Task: estimate the DFT (PBEsol) result for tetragonal HfZr5Au2N2 [I4/mmm].
Answer: bulk modulus K 176 GPa

Q: What does HSE06+D3(BJ) give for germanium on the antimony site (GeSb) (site 3 of 4) in triclinic Sb2S3 [P-1] (1 of 16 replaced) (remark: doubtful: a missing or small moment may come from starting with too little spin, or none)?
A: The calculated maximum gap around the Fermi energy is 2.107 eV and the calculated energy gap between occupied and unoccupied states is 0.000 eV.
Measurements on undoped Sb2S3 (Pnma) find a band gap of 1.62 eV.

Task: estimate the DFT (r2SCAN) result for Mo substituting for Nb in wolframite-type ScNbO4 [P2/c] (1 in 4).
Answer: ΔE_sub 3.40 eV

Task: estimate the DFT (r2SCAN) result for a neutral Ar interstitial in Cs3RbAg2Bi2 [Pm] (32-atom cell).
Answer: calculated maximum gap around the Fermi energy 1.082 eV and calculated energy gap between occupied and unoccupied states 1.082 eV

Q: What does MS1 give for orthorhombic Mg5Zn2In [Fmmm]?
A: The density of states within about 0.4 eV of the Fermi energy is 0.384 states/eV per atom.

Task: estimate the hybrid DFT (HSE06) result for a neutral carbon interstitial (C_{i}) in trigonal Ta4NbV3C4 [P3m1] (calculated in a cell of 48 atoms).
Answer: calculated energy gap between occupied and unoccupied states 0.000 eV

Task: estimate the MS-PBEl result for S substituting for Se (5-fold site) in La4MnOSe6 [P63mc] (1 in 12) (remark: doubtful: it includes the strain energy of another functional's geometry).
Answer: ΔE_sub -0.20 eV

Q: What does HISS give for the tetragonal LaTa2Fe3 (110) surface [P4/mmm] (4.3 Å thick film)?
A: The WF is 3.37 eV.